Calculated properties

We ran r²SCAN+rVV10 on LiAuThTe3 in Cmcm and found that its electron mass within layers is 0.75 m_e, its electron density of states mass is 1.2 m_e, its effective density of conduction states at 300 K is 3.2e+19 per cm³, its distance to the next conduction band is 0.00 eV, its hole mass is 0.53 m_e and its hole mass within layers is 0.35 m_e.
When Sb2AsS2 in C2/m is calculated with r²SCAN+rVV10, the electron mass within layers is 0.94 m_e, the electron density of states mass is 0.41 m_e, the effective density of conduction states at 300 K is 6.6e+18 per cm³, the distance to the next conduction band is 0.52 eV, the hole mass is 0.34 m_e and the hole mass within layers is 0.37 m_e.
We ran r²SCAN+U+rVV10 on Co9FeO20 in P-1 and found that its electron mass within layers is 23 m_e, its electron density of states mass is 11 m_e, its effective density of conduction states at 300 K is 9.5e+20 per cm³, its distance to the next conduction band of its spin is 0.15 eV, its hole mass is 21 m_e and its hole mass within layers is 14 m_e.
When Sb4O5Br2 in P21/c is calculated with r2SCAN meta-GGA, the electron mass within layers is 1.1 m_e, the electron density of states mass is 1.7 m_e, the effective density of conduction states at 300 K is 5.7e+19 per cm³, the distance to the next conduction band is 0.00 eV, the hole mass is 0.70 m_e and the hole mass within layers is 0.72 m_e.
We ran r²SCAN+U+rVV10 on V3BrCl7 in Cm and found that its electron mass within layers is 4.5 m_e, its electron density of states mass is 7.0 m_e, its effective density of conduction states at 300 K is 4.6e+20 per cm³, its distance to the next conduction band of its spin is 0.14 eV, its distance to the conduction bottom of the other spin is 1.75 eV and its hole mass is 12 m_e.
When Ni2Se2O7 in Cm is calculated with r²SCAN+U+rVV10, the electron mass within layers is 6.1 m_e, the electron density of states mass is 6.9 m_e, the effective density of conduction states at 300 K is 4.5e+20 per cm³, the distance to the next conduction band of its spin is 0.21 eV, the hole mass is 6.3 m_e and the hole mass within layers is 6.4 m_e.
When C3H10N9NaO5 in Pc is calculated with r²SCAN+rVV10, the electron mass within layers is 13 m_e, the electron density of states mass is 12 m_e, the effective density of conduction states at 300 K is 9.9e+20 per cm³, the distance to the next conduction band is 0.00 eV, the hole mass is 8.5 m_e and the hole mass within layers is 7.1 m_e.
We ran r²SCAN+rVV10 on Sn2InBiTe5 in Cmc21 and found that its electron mass within layers is 0.24 m_e, its electron density of states mass is 1.4 m_e, its effective density of conduction states at 300 K is 4e+19 per cm³, its distance to the next conduction band is 0.01 eV, its hole mass is 1.0 m_e and its hole mass within layers is 0.78 m_e.
When Co2MnO6 in P-1 is calculated with r²SCAN+U+rVV10, the electron mass within layers is 5.0 m_e, the electron density of states mass is 9.8 m_e, the effective density of conduction states at 300 K is 7.7e+20 per cm³, the distance to the next conduction band of its spin is 0.19 eV, the hole mass is 2.1 m_e and the hole mass within layers is 2.6 m_e.
We ran r²SCAN+rVV10 on HgLiBr3 in Cmc21 and found that its electron mass within layers is 0.40 m_e, its electron density of states mass is 0.47 m_e, its effective density of conduction states at 300 K is 8e+18 per cm³, its distance to the next conduction band is 0.84 eV, its hole mass is 1.9 m_e and its hole mass within layers is 1.7 m_e.
We ran r²SCAN+rVV10 on VOF3 (vanadium(V) oxyfluoride) in Pc and found that its electron mass within layers is 3.9 m_e, its electron density of states mass is 13 m_e, its effective density of conduction states at 300 K is 1.1e+21 per cm³, its distance to the next conduction band is 0.01 eV, its hole mass is 14 m_e and its hole mass within layers is 24 m_e.
We ran r²SCAN+rVV10 on NaB(OH)4 in P21/c and found that its electron mass within layers is 0.56 m_e, its electron density of states mass is 0.55 m_e, its effective density of conduction states at 300 K is 1e+19 per cm³, its distance to the next conduction band is 1.10 eV, its hole mass is 8.7 m_e and its hole mass within layers is 6.5 m_e.